Calculations on SrLu2S4 [Pnma] with derived from HSE06, and from the study of doping limits (r2SCAN, against HSE06's band edges) yield an energy difference between the n-type and p-type doping limits of 2.93 eV.